First-principles data

TiHf2TaSe8 in P2/m, monoclinic was studied in rVV10, where its DOS within ~0.4 eV of EF equals 0.381 states/eV per atom, its Hill-averaged shear modulus GH equals 24.72 GPa, its Hill Young's modulus EH equals 60.87 GPa and its Hill-averaged Poisson ratio equals 0.231.
A neutral Te vacancy (next to 4 Cd and 2 Mg) in MgCdTe2 in C2/m (48-atom cell) was studied in r²SCAN, where its mean outward displacement of first-shell atoms from the defect site equals 0.266 Å and its largest displacement of a host atom equals 0.339 Å.
Within r²SCAN, a boron-on-tin substitution in rock-salt SnSe in Fm-3m, cubic (1/16 substitution) (remark: doubtful) is found to have a relative change in volume per atom of 3.381 %.
A (10-11)-oriented slab of HfB2 (thickness ~15 Å, Ti replacing the outermost Hf atoms) was studied in HSE, where its DOS within ~0.2 eV of EF equals 0.153 states/eV per atom.
FeNi6 in R-3, rhombohedral was studied in GGA-PBEsol, where its DOS within ~0.2 eV of EF equals 1.173 states/eV per atom, its spin polarisation in the vicinity of the Fermi level equals -70.91 %, its Hill-averaged shear modulus GH equals 106.3 GPa, its Hill Young's modulus EH equals 275.7 GPa, its elastic tensor component C11 equals 398.6 GPa and its elastic tensor component C12 equals 157.4 GPa.
A nanosheet of TiSnPtSe6 in P312, trigonal (1 monolayer) was studied in rVV10 (remark: doubtful: the gap is so narrow that the bands may be inverted), where its hole effective mass (harmonic mean over directions) equals 0.222 m0.
A tellurium-on-arsenic substitution (site 3 of 4) in ordered In0.25Ga0.75As in Pm, monoclinic (1/16 substitution) was studied in HSE (remark: doubtful), where its substitutional energy equals 1.1 eV.
Within TM, a chlorine-on-oxygen substitution (6-fold site) in BaLa2PdO5 in P4/mbm, tetragonal (1/20 substitution) is found to have a net μ_spin per cell of 1 μB and a largest local magnetic moment (spin contribution) of 0.618 μB.
the V2Pt (001) surface in Fmmm, orthorhombic (d_slab = 17.6 Å) was studied in GGA-PBEsol, where its work function φ equals 4.9 eV.
the RbPS3 (110) surface in Immm, orthorhombic (d_slab = 16.1 Å) was studied in TASK, where its E_vac − E_VBM equals 5.5 eV.
Within HSE, Li4Si2TeSe4S in Cm, monoclinic is found to have a cell volume per atom of 23 Å³ per atom.
Within mBEEF, the (11-20) surface of Ga2Al2NP3 in R3m (3.7 Å film) (remark: doubtful: it includes the strain energy of another functional's geometry) is found to have a γ_surf of 0.4 J/m².
Within HSE, the (100) surface of AgCd2GaO4 in I-42m (10.2 Å film) (remark: doubtful: it includes the strain energy of another functional's geometry) is found to have a γ_surf of 1.1 J/m².
A neutral S vacancy (site 4 of 5) in KCr3S5 in C2/m (36-atom cell) was studied in r²SCAN (remark: not the ground state), where its net μ_spin per cell equals 38 μB and its largest local magnetic moment (spin contribution) equals 3.360 μB.
Within PET-OMAD-S+D3(BJ) (machine-learned potential), a neutral zinc-on-tellurium antisite defect (site 5 of 5) in Zn6SeTe5 in Pm, monoclinic (supercell size: 24 atoms, reference: pure elements) is found to have a defect formation energy of 3.5 eV.
Bi3SbTe2 in C2/c, monoclinic was studied in vdW-DF-cx (remark: doubtful: it includes the strain energy of another functional's geometry), where its formation enthalpy equals -0.1 eV atom⁻¹.